First-principles data

Task: estimate the r2SCAN+rVV10 result for Ta2PdSe2S4 (C2/m).
Answer: shortest contact between layers 3.50 Å

Task: estimate the r2SCAN+rVV10 result for I1 O6 Sb4 (C2/m).
Answer: shortest contact between layers 2.79 Å

Q: What does r2SCAN+rVV10 give for Au2 Te3 Zr1 (P2_1/m)?
A: The shortest contact between layers is 3.77 Å.

Q: What does r2SCAN+rVV10 give for Co1 Nb2 S6 (P-1)?
A: The shortest contact between layers is 3.30 Å.

Q: What does r2SCAN+rVV10 give for Ba1 Pd1 Sr3 (Pmn2_1)?
A: The shortest contact between layers is 4.37 Å.

Task: estimate the r2SCAN+rVV10 result for SmHoS2Br2 (Pmm2).
Answer: shortest contact between layers 3.83 Å